[r2SCAN] Y2Ni3Ga6 in #189: formation energy per atom = -0.54 eV per atom
[r2SCAN] MnSiPO in Pmc21: formation energy per atom = -1.07 eV per atom
[r²SCAN+U] Ca3Fe2W2O12 in Pm: formation energy per atom = -2.52 eV per atom
[r²SCAN+rVV10] RbNa2PuI6 in R3: formation energy per atom = -1.47 eV per atom